non-crystalline In-Zn oxide of metal composition In:Zn = 1:1, Zn atom (bonded to 5 O; 3.23 Å from the defect) at interstitial H (charge -1; as H on metal; nearest metals Zn at 1.8 Å, In at 1.9 Å, Zn at 2.0 Å, Zn at 3.0 Å and In at 3.1 Å) by r2SCAN (remark: such values missed their lab check; a learned potential made the glass; it may ionize in a larger cell; usually not the lowest form at this charge) → quadrupole coupling C_Q of ⁶⁷Zn 11.4 MHz, field-gradient asymmetry η 0.26
slab model of the tetragonal HfO2 (101) surface (P42/nmc, free-standing, 6 cation layers), indexed on a 3.6 × 3.6 × 5.2 Å cell, bare, doped with 1 Zr for Hf per 45 Å² cell, dopants in the second cation layer by LDA on r2SCAN+rVV10 geometries (remark: not checked against measurements; the doped film is only metastable) → solution energy (taking up monoclinic ZrO2 and giving off monoclinic HfO2) -0.050 eV per Zr, change on doping in the vacuum-level step (face near the dopants minus far face) 0.01 eV